First-principles data

compound	theory	result
Ba4Sb2O(001) [I4/mmm] with a V6Si5(010) [Ibam] overlayer	r2SCAN+rVV10	minimum interfacial distance 2.90 Å; interfacial dipole 2.14 eV
LaSF(001) [P4/nmm] with a Cu3Sn(001) [Pmmn] overlayer	r2SCAN+rVV10	minimum interfacial distance 2.37 Å; interfacial dipole -0.05 eV
HfO2(111) [Fm-3m] with a Sn(110) [I41/amd] overlayer	r2SCAN+rVV10	minimum interfacial distance 2.08 Å; interfacial dipole 0.30 eV
Sc2O3(100) [Ia-3] with a Mo5Si3(100) [I4/mcm] overlayer	r2SCAN+rVV10	minimum interfacial distance 2.02 Å; interfacial dipole 2.24 eV
GaSb(100) [F-43m] with a ZnSnAs2(100) [I-42d] overlayer, fit 2	r2SCAN+rVV10	minimum distance across the interface 2.48 Å
P63/mmc ZrNi3(0001) on F-43m InSb(111)A	r2SCAN+rVV10	minimum interfacial distance 2.41 Å; interfacial dipole 0.55 eV
ZnSe(110) [F-43m] with a Cr2AlC(10-10) [P63/mmc] overlayer	r2SCAN+rVV10	minimum interfacial distance 2.11 Å; interfacial dipole 0.09 eV
Pr2O2Se(0001) [P-3m1] with a Mo3Ge(111) [Pm-3n] overlayer	r2SCAN+rVV10	minimum interfacial distance 2.01 Å; interfacial dipole 1.20 eV
RbO(011) [Immm] with a NiSi(111) [Pnma] overlayer	r2SCAN+rVV10	minimum interfacial distance 1.88 Å; interfacial dipole 3.05 eV
Pbcn FeAl3Si2(001) on P63mc InN(11-20)	r2SCAN+rVV10	minimum interfacial distance 1.83 Å; interfacial dipole 0.14 eV
LiNbO2(0001) [P63/mmc] with an YMg(100) [Pm-3m] overlayer	r2SCAN+rVV10	minimum interfacial distance 2.32 Å; interfacial dipole 2.84 eV
AlInN2(010) [Pmc21] [wurtzite (10-10)] with a Ti2O3(01-12) [R-3c] overlayer	r2SCAN+rVV10	minimum interfacial distance 1.91 Å; interfacial dipole -0.74 eV
AlPO4(0001) [P3121] with a CuAl2(110) [I4/mcm] overlayer	r2SCAN+rVV10	minimum interfacial distance 1.82 Å; interfacial dipole -1.25 eV
HfO2(111) [Fm-3m] with a MoGe2(001) [Pnma] overlayer	r2SCAN+rVV10	minimum interfacial distance 2.12 Å; interfacial dipole 0.13 eV
Pm-3m NbIr3(100) on Fm-3m AgBr(100)	r2SCAN+rVV10	minimum interfacial distance 2.72 Å; interfacial dipole -0.21 eV
MoSe2(0001) [P63/mmc] with a CoCr2O4(111) [Fd-3m] overlayer	r2SCAN+rVV10	minimum interfacial distance 2.64 Å; interfacial dipole 0.43 eV
ScAlN2(110) [Pmc21] [wurtzite (10-10)] with an Os(10-11) [P63/mmc] overlayer	r2SCAN+rVV10	minimum interfacial distance 2.00 Å; interfacial dipole 2.27 eV
RuGa2(001) [Fddd] with a Ca(111) [Fm-3m] overlayer	r2SCAN+rVV10	minimum interfacial distance 2.85 Å; interfacial dipole -1.69 eV
C(111) [Fd-3m] with a SrGeO3(10-1) [C2/c] overlayer	r2SCAN+rVV10	minimum interfacial distance 1.41 Å
RbDyS2(10-14) [R-3m] with a Ni3S2(21-31) [R32] overlayer	r2SCAN+rVV10	minimum interfacial distance 2.39 Å; interfacial dipole 1.22 eV
Si3N4(10-10) [P63/m] with a PrCd(100) [Pm-3m] overlayer	r2SCAN+rVV10	minimum interfacial distance 2.41 Å; interfacial dipole -2.08 eV
SiO2(101) [P41212] with a Si2N2O(010) [Cmc21] overlayer	r2SCAN+rVV10	minimum interfacial distance 1.62 Å; interfacial dipole -2.03 eV
SiC2N4(110) [Pn-3m] with a NiSi2(110) [Fm-3m] overlayer	r2SCAN+rVV10	minimum interfacial distance 1.87 Å; interfacial dipole 0.37 eV
BaHCl(001) [P4/nmm] with an AuZn(100) [Pm-3m] overlayer	r2SCAN+rVV10	minimum interfacial distance 2.51 Å; interfacial dipole 0.70 eV
FeAs2(010) [Pnnm] with a RuO2(101) [P42/mnm] overlayer	r2SCAN+rVV10	minimum interfacial distance 1.77 Å; interfacial dipole 0.49 eV
InSe(0001) [P-6m2] with a Ti(0001) [P63/mmc] overlayer	r2SCAN+rVV10	minimum interfacial distance 2.48 Å; interfacial dipole -0.70 eV
Sr2In2O5(100) [Ima2] with an YCuO2(11-20) [P63/mmc] overlayer	r2SCAN+rVV10	minimum interfacial distance 1.85 Å; interfacial dipole -1.55 eV
P4/mmm NbIr(110) on P213 FeSi(100)	r2SCAN+rVV10	minimum interfacial distance 2.27 Å; interfacial dipole 0.03 eV
MgTiO3(0001) [R-3] with a WSi2(110) [I4/mmm] overlayer	r2SCAN+rVV10	minimum interfacial distance 2.63 Å; interfacial dipole 1.11 eV
ZnSnP2(100) [I-42d] with a ThP(100) [Fm-3m] overlayer	r2SCAN+rVV10	minimum interfacial distance 2.93 Å; interfacial dipole -1.53 eV
PrScO3(101) [Pnma] with an YSi2(001) [I41/amd] overlayer	r2SCAN+rVV10	minimum interfacial distance 1.66 Å; interfacial dipole 2.05 eV
Sr4As2O(001) [I4/mmm] with a LaH2(111) [Fm-3m] overlayer	r2SCAN+rVV10	minimum interfacial distance 2.37 Å; interfacial dipole 0.72 eV